DFT results

α-cristobalite SiO2(101) with 4.9 single silanols per nm², reaction O-H* + BCl3 + MeNH2 → O-BCl2* + MeNH2·HCl (first ligand exchange), 1.63 nm² cell; r2SCAN+rVV10; change in the cell's outward dipole (after the step, with any gaseous product gone, from the surface before the step): 0.06 e Å
AlH(N(CH3)2)2 adsorbed on Al-terminated D023-ZrAl3(110); detailed balance with unit sticking on RPBE//rev-vdW-DF2 (remark: the same calculation in rev-vdW-DF2 missed its lab check on binding energies); log10 of the desorption rate constant in s⁻¹ (200 °C): 1.8; log10 of the desorption rate constant in s⁻¹ (300 °C): 4.9; log10 of the desorption rate constant in s⁻¹ (400 °C): 7.0
fluorinated rutile SnO2(110) (9.3 F/nm²), reaction Sn* + 4 F* + 2 HNMe2(g) → Sn vacancy + SnF2(NMe2)2(g) + 2 HF(g) at a top Sn atom (originally bonded to 5 O and 1 F), simulation cell with a 1.29 nm² cross-section parallel to the surface; rev-vdW-DF2//r2SCAN+rVV10 (remark: r2SCAN+rVV10 missed its lab check on which materials etch; sensitive to the slab's thickness); overall reaction energy per atom removed: 5.40 eV
gas-phase reaction TiBr4 + NH3 → TiBr3(NH2) + HBr; PBE0-D3(BJ) (remark: not checked against measurements); reaction entropy at 298 K and 1 bar: 26 J/(mol K)